[r²SCAN on HSE06 geometries] alpha-Al2O3 (R-3c), Ag on Al's site, charge +1, spin 1/2, about C1 symmetry, nucleus: Al with 6 O at 1.82 to 1.99 Å, 2.85 Å from the atom with the most spin: e²qQ/h of ²⁷Al = -2.15 MHz, net spin within the atom's Voronoi cell = -0.002 electrons
[DD-PBE0 on HSE06 geometries] AlN, Hf_Al–Zn_Al, charge -1, spin 1/2, about Cs symmetry, nucleus: Al with 4 N at 1.87 to 1.90 Å, 5.28 Å from the atom with the most spin: e²qQ/h of ²⁷Al = 2.01 MHz, net spin within the atom's Voronoi cell = 0.008 electrons